{"compound": "cubic Cu", "space_group": "Fm-3m, No. 225", "system": "Br bound to a monovacancy, vacancies in equilibrium, under 1 bar of Br2, if no compound forms", "method": "RPBE on rescaled r2SCAN geometries", "remark": "not checked against measurements", "base-10 logarithm of the solid solubility of bromine at 100 °C in atoms per matrix atom": -34.3, "base-10 logarithm of the solid solubility of bromine at 400 °C in atoms per matrix atom": -20.8, "base-10 logarithm of the solid solubility of bromine at 800 °C in atoms per matrix atom": -14.5}